{"compound": "Si vacancy with added 3 H near the interface of SiO2 on the polar faces of 4H-SiC", "system": "3.2 Å into the 4H-SiC from interface 1, the Si face, (0001), of 4H-SiC against SiO2", "method": "r2SCAN", "remark": "one site in one model; the defect moves or rebonds away from this site; not checked against measurements", "−ΔE for the capture of 3 free H atoms, with q = 0 before and after capture [eV]": 12.41, "binding energy (positive if bound) relative to 3 free H atoms (Fermi level at the VBM of 4H-SiC) [eV]": 10.03}
{"compound": "adsorbed SiBr on Mo(110) with preadsorbed Si at 14.3 atoms/nm²", "system": "1.12 nm² cell", "method": "rev-vdW-DF2", "remark": "this method missed its lab check on clean surfaces", "formation energy relative to SiH₄(g), HBr(g) and H₂(g) [eV]": -1.24, "ΔE_ads relative to the clean surface (positive = weaker adsorption) [eV]": 1.26}
{"compound": "vapor-phase ligand metathesis of MoO₂F₂ with Al(CH₃)₃ giving MoO₂(CH₃)F and Al(CH₃)₂F", "method": "ωB97X-D3(BJ)", "ΔS of reaction at 1 bar and 298 K [J/(mol K)]": 13.4, "vibrational zero-point term in ΔrH [kJ/mol]": 1.7}
{"compound": "ZnGaInO₄", "space_group": "P2/m", "system": "W(In)-N(O), Ga and Zn ordered in rows, charge +2, on the In site with 6 O at 2.17 to 2.23 Å and the O site with 1 Ga at 1.94 Å and 3 In at 2.21 to 2.23 Å", "method": "r2SCAN", "remark": "such values missed their lab check, which had only other elements", "initial-state contribution to the In 3d XPS binding-energy shift from the pristine crystal, averaged over 2 atoms 2.7 Å from the defect centre [eV]": 1.00, "initial-state chemical shift of the gallium 2p binding energy for one atom 2.7 Å from the centre of the defect, referenced to the perfect lattice [eV]": 0.64, "initial-state contribution to the In 3d XPS binding-energy shift from the pristine crystal, averaged over 2 atoms 3.5 Å from the defect centre [eV]": 0.98}
{"compound": "SiH3Cl adsorbed on Ni/Si-terminated NiSi(111)", "method": "rev-vdW-DF2", "remark": "this method missed its lab check", "surface binding energy of the adsorbate, Eb (negative if bound) [eV]": -0.35, "formation energy relative to SiH₄(g), HCl(g) and H₂(g) [eV]": -1.11}
{"compound": "bond scission in a free InCl₂(NH₃) molecule to form InCl₂ and NH₃", "method": "PBE0-D3(BJ)//ωB97X-D3(BJ)", "remark": "not checked against measurements", "bond cleavage energy at 0 K [eV]": 0.88}
{"compound": "AlMe2Cl adsorbed on hydroxylated monoclinic ZrO2(001), with 7.5 bridging OH per nm²", "system": "coverage 0.93 per nm², intact", "method": "rev-vdW-DF2//r²SCAN+rVV10", "remark": "not checked against measurements", "adsorption energy referenced to half a gas-phase [AlMe2Cl]2 molecule [eV]": -1.24}
{"compound": "bixbyite In₂O₃", "system": "V(O)-C(O), in its lowest form at each charge", "method": "r2SCAN", "remark": "not checked against measurements", "lowest eigenvalue of the elastic dipole tensor in charge state 0 (positive for lattice expansion) [eV]": 5.8, "middle principal value of the elastic dipole tensor Pij at q = 0 (positive = expands the crystal) [eV]": 9.8, "highest principal component of the elastic dipole tensor, P_max (charge state 0, positive for expansion of the host) [eV]": 11.5}
{"compound": "amorphous 5:1:3 indium-gallium-zinc oxide", "system": "O atom (bonded to 3 In and 1 Zn at 1.92 to 2.27 Å), defect-free, quenched sample 1", "method": "r²SCAN with semicore states", "remark": "such values missed their lab check; a learned potential made the glass; the sign means little, as η is near 1", "electric quadrupole coupling constant C_Q of the O-17 nucleus [MHz]": 1.47}
{"compound": "4H-SiC", "system": "Mg(C), 4H polytype, quasi-cubic (k) C site, charge +2, 2 unpaired electrons, Mg relaxed off the site, no free-carrier scattering, averaged over directions", "method": "PBEsol (partly with r²SCAN force constants) + T-matrix and Boltzmann transport", "remark": "the same calculation in r2SCAN missed its lab check on dopants that give free carriers; the defect's scattering is probably a little low; leaves out scattering by the defect's spin or reorientation; may not be converged in the phonon mesh; from a small supercell, whose images affect the defect strongly", "n_defect for a 10% reduction in κL at 300 K [cm^-3]": 2.3e+18, "n_defect for a 50% reduction in κL at 300 K [cm^-3]": 3.6e+19}
{"compound": "rearranged form of bare monoclinic HfO2(001), after adsorbing 2.8 HCl per nm²", "system": "removal of one surface atom as H2O(g), 1.05 nm² cell", "method": "RPBE//r²SCAN+rVV10", "remark": "not checked against measurements; an upper bound", "ΔE_rem (minimum over sites found, any ligands supplied by the surface) [eV]": 1.08}
{"compound": "monoclinic As₂Te₃", "system": "Ge(As), on the 4i site with 6 Te neighbours at a mean 2.87 Å", "method": "HSE06", "remark": "this method missed its lab check", "maximum stable charge state [e]": 1, "q_min (lowest stable charge state) [e]": -1}
{"compound": "hydrogenated amorphous Si network (H₁₂Si₁₀₈) in which 10% of the atoms are H", "system": "one CH4 molecule, at one cell's bottleneck, centred 1 Å from the nearest atom of the undisturbed glass, closest contact H to Si 2.10 Å", "method": "PBE0-D3(BJ) on r²SCAN+rVV10 geometries", "remark": "not checked against measurements; a learned potential made the glass; bonds of the glass change; what the saddle joins is unconfirmed; the barrier is only a lower bound for its path; one of the path's saddles is unconfirmed, so the barrier may be too low; a lower path may be missing", "activation energy for permeation, from the gas phase to the top of the easiest path through the glass [eV]": 4.68, "energy barrier for diffusion along the easiest path through the glass (highest point minus lowest-energy site) [eV]": 5.04}
{"compound": "bond scission of adsorbed SiH₃SiH₂SiH₂ that gives SiH₂SiH₂* and SiH₃* on the Si-terminated (110) surface of Mo₃Si", "method": "RPBE//rev-vdW-DF2", "remark": "not checked against measurements; an adsorbate has partly split", "reaction energy relative to isolated adsorbed species, without coadsorbate interactions [eV]": -0.88}
{"compound": "a-Al₂O₃ with an OH site density of 7.2 sites/nm²", "system": "reaction O-H* + HfCp(OMe)3 → O-Hf(OMe)3* + CpH (HfCp(OMe)3 = (cyclopentadienyl)trimethoxohafnium), 1.11 nm² cell, gas at 10 Pa", "method": "transition-state theory on rev-vdW-DF2//r²SCAN+rVV10", "remark": "this method missed its lab check on sticking probabilities; a higher saddle may lie on the way; a lower path may exist; crowded by its periodic images; one patch of a glass that a learned potential made; other bonds change too; the slab has a lower form; with estimated vibrations", "log10[k(250 °C)/s⁻¹] for the adsorbed precursor state reacting": 3.2}
{"compound": "vapor-phase ligand metathesis of ZrF₄ with AlCl₃ giving ZrClF₃ and AlCl₂F", "method": "r²SCAN-D4//ωB97X-D3(BJ)", "remark": "not checked against measurements", "heat of reaction ΔH at 298 K [kJ/mol]": -1.7}
{"compound": "reaction of adsorbed IrCl(CO)₃ with adsorbed BH₂ to form adsorbed Ir(CO)₃ and BH₂Cl on Ir(111)", "method": "r²SCAN+rVV10//rev-vdW-DF2", "remark": "this method puts whole depositions too far uphill", "reaction energy relative to isolated adsorbed species, without coadsorbate interactions [eV]": 0.24}
{"compound": "lanthanum-doped wurtzite Zn₀.₆₇Mg₀.₃₃O (8.33% of the cation sites) with 4.17% compensating cation vacancies", "system": "stress-free, one quasi-random Zn26Mg16La4O48 cell, single domain", "method": "LDA", "remark": "not checked against measurements", "elastic modulus C11 [GPa]": 171, "elastic modulus C12 [GPa]": 104, "elastic modulus C13 [GPa]": 98, "elastic modulus C33 [GPa]": 173, "elastic modulus C44 [GPa]": 36}
{"compound": "amorphous 1:1:2 indium-gallium-zinc oxide", "system": "In atom (bonded to 5 O and 1 H; to 5 O without the defect; 2.05 Å from the defect) at interstitial H (charge -1; as H on metal; nearest metals Zn at 1.7 Å, In at 2.1 Å, Zn at 2.3 Å, Ga at 2.6 Å and In at 3.2 Å)", "method": "LAK on r²SCAN geometries", "remark": "such values missed their lab check, which had only other elements; a learned potential made the glass; usually not the lowest form at this charge", "indium-115 quadrupolar coupling C_Q [MHz]": -231}
{"compound": "isolated neutral Ga–W diatomic system", "system": "lowest electronic state found, relative to the separate atoms", "method": "scalar-relativistic CCSD(T)", "remark": "not checked against measurements; lacks spin-orbit coupling, which matters here", "pair interaction energy at an interatomic distance of 1.8 Å [eV]": 4.113, "pair interaction energy at an interatomic distance of 2 Å [eV]": 0.591, "pair interaction energy at an interatomic distance of 2.2 Å [eV]": -1.251, "pair interaction energy at an interatomic distance of 2.4 Å [eV]": -2.012}
{"compound": "amorphous gallium zinc oxide with an atomic Ga:Zn ratio of 1:1", "system": "Zn atom (neighbours O at 1.95, 1.96, 1.97 and 2.08 Å; nearest metal Ga at 3.09 Å; 4.89 Å from the defect) at an O vacancy (charge +1; the missing O was bonded to 1 Ga and 3 Zn; nearest metals Ga at 1.8 Å, Zn at 2.1 Å, Zn at 2.7 Å, Ga at 2.8 Å and Zn at 3.1 Å)", "method": "LAK on r²SCAN geometries", "remark": "a learned potential made the glass; this form is never the stable one in HSE06", "site-projected s spin magnetisation (PAW sphere) [electrons]": 0.003, "p-orbital spin population in the atom's PAW sphere [electrons]": 0.002, "d-orbital spin population in the atom's PAW sphere [electrons]": 0.003}
{"compound": "[Ru(HO₂)(H₂O)₅]3+ (solvent: water)", "system": "octahedral, triplet, ligand bound by 1 O, protonated at O; ligand, in any protonation state: peroxide", "method": "ωB97M-V/SMD//B3LYP-D4 with no outer waters", "remark": "a structure keeps a stray imaginary mode; a ligand is largely a radical, so the oxidation state is only formal", "Ru–O(ligand) Wiberg bond index": 0.62, "smallest Wiberg bond order among the Ru–OH2 bonds": 0.32, "largest Ru–O(water) Wiberg bond index": 0.43}
{"compound": "a-Si₂N₂O", "system": "reaction Si-N + H2 → Si-H + H-N of one molecule with one Si-N bond, at one 1.77 Å bond picked for a low transition state, with the attacked Si bonded to 4 N, and the leaving N to 3 Si at angles of 120° and 132° to the bond", "method": "r²SCAN on r²SCAN+rVV10 geometries", "remark": "the same calculation in r2SCAN+rVV10 missed its lab check on reaction energies; a learned potential made the glass", "E(product) − E(empty glass) − E(free molecule) [eV]": 0.47}
{"compound": "gas-phase electron-impact dissociative ionization e + WCl(OH) → WCl⁺ + OH + 2e", "method": "CCSD(T)//ωB97X-D3(BJ)", "remark": "not checked against measurements; a ground state's spin is unsure", "thermodynamic threshold energy at 0 K [eV]": 13.02}